[r2SCAN+rVV10] tetragonal Na2BaVSe4 [I-42m, tetragonal]: Se-site Vzz = 4.14 ×10²¹ V/m², quadrupole asymmetry parameter for selenium = 0.31